Calculated properties

## La2Ru3Al in P63/mmc
r2SCAN results
E_form: -0.3 eV/atom

## Mn2FeGe3 in Cmmm
r2SCAN results
4p orbital population per Ge atom (occupied states): 2.9
DOS-weighted average of E − EF over occupied Ge 4p states: -3.86 eV

## CsPuGeSe3 in P21/m
r2SCAN+rVV10 results
unsigned on-site spin magnetic moment (Pu, w/ SOC): 4.63 μ_B
total spin moment (SOC included): 4.86 μB per formula unit

## CaNpF6 in Fm-3m
r2SCAN+U results
m(Np): 2.58 μ_B

## YZrSb2 in R-3m
r2SCAN+rVV10 results
4d orbital population per Y atom (occupied states): 2.1
4d orbital population per Zr atom (occupied states): 3.0
DOS-weighted average of E − EF over occupied Zr 4d states: -2.75 eV
5s orbital population per Sb atom (occupied states): 1.5
DOS-weighted average of E − EF over occupied Sb 5s states: -9.96 eV
5p orbital population per Sb atom (occupied states): 3.8

## RbCmPo2 in R-3m
HSE06 results
theoretical bandgap energy: 1.8 eV

## CsTiPo2 in C2/c
r2SCAN+rVV10 results
5p orbital population per Cs atom (occupied states): 6.0
VBM-referenced center of mass of the occupied Cs 5p partial DOS: -8.95 eV
3d orbital population per Ti atom (occupied states): 2.8
VBM-referenced center of mass of the occupied Ti 3d partial DOS: -1.26 eV
6p orbital population per Po atom (occupied states): 4.7
VBM-referenced center of mass of the occupied Po 6p partial DOS: -1.91 eV

## Ni6PtCu2 in C2/m
r2SCAN results
density of states at the Fermi level: 0.99 per eV per atom

## cerium ditelluride in Immm
HSE06 results
theoretical bandgap energy: 0.0 eV

## congolite (iron chlorine boracite)
r2SCAN+U results
main component Vzz of the EFG tensor at Fe: 16.7 ×10²¹ V/m²
EFG asymmetry parameter η at the Fe site: 0.62
main component Vzz of the EFG tensor at Cl: -1.40 ×10²¹ V/m²
EFG asymmetry parameter η at the Cl site: 0.00
abs(CQ) for Cl: 2.76 MHz
highest nuclear quadrupole resonance frequency of chlorine: 1.38 MHz

## Sr4GaP in Cmmm
r2SCAN results
Drude plasma frequency: 2.16 eV
Fermi velocity vF (rms): 4.64 ×10⁵ m/s
figure of merit ρ0λ: 50.5 ×10⁻¹⁶ Ω m²
lowest Drude plasma frequency: 2.06 eV
largest principal value of ωp: 2.30 eV
electrical resistivity times electron mean free path (ρ·λ) for transport along the best axis: 47.7 ×10⁻¹⁶ Ω m²

## YPtSn3 in Cmmm
r2SCAN results
4d orbital population per Y atom (occupied states): 2.1
DOS-weighted average of E − EF over occupied Y 4d states: -2.36 eV
5d orbital population per Pt atom (occupied states): 9.1
DOS-weighted average of E − EF over occupied Pt 5d states: -4.26 eV
5s orbital population per Sn atom (occupied states): 1.4
DOS-weighted average of E − EF over occupied Sn 5s states: -8.17 eV